Calculations on V₂MnS₄ in P-1 (at the lattice parameters of MnCr₂S₄) with PBEsol yield a mean NN distance of 2.360 angstrom and a mean distance between the vanadium site and the 6 closest atoms of 2.408 angstrom.
With r2SCAN, we obtain for Ga₄AsSb₃ in P3m1 (at the lattice parameters of In₄AsSb₃) a mean NN distance of 2.750 angstrom and a mean distance between the gallium site and the 4 closest atoms of 2.793 angstrom.
With r2SCAN, we obtain for Sc₂Sr₂Si₂O in I4/mmm (at the lattice parameters of Ca₂Sc₂Si₂O) a mean NN distance of 2.501 angstrom and a mean first-shell distance at the Sr site of 2.678 angstrom.
Calculations on Al₄InAs₄Sb in R3m (at the lattice parameters of InAl₄P₄Sb) with r2SCAN yield a mean NN distance of 2.421 angstrom and a mean distance between the arsenic site and the 4 closest atoms of 2.444 angstrom.
With r2SCAN, we obtain for AlPdSb in F-43m (at the lattice parameters of NiAlSb) a mean NN distance of 2.561 angstrom and a mean distance between the palladium site and the 8 closest atoms of 2.561 angstrom.
With r2SCAN+D3(BJ), we obtain for Sb₄S₃SeTe₂ in R3m (applied [11-20]–[1-100] shear of +3.6%) a mean NN distance of 2.775 angstrom, a minimum distance from Sb to its nearest neighbors of 2.606 angstrom and a maximum distance from Sb to its first-shell neighbors of 3.151 angstrom.
With PBEsol, we obtain for lanthanum disilicide in I4₁/amd (at the lattice parameters of YSi₂) a mean NN distance of 2.552 angstrom and a mean distance between the lanthanum site and the 12 closest atoms of 3.061 angstrom.
Calculations on CuAgAsO₄ in I-4 (applied [100]–[001] shear of +1.5%) with r2SCAN yield a mean NN distance of 1.830 angstrom.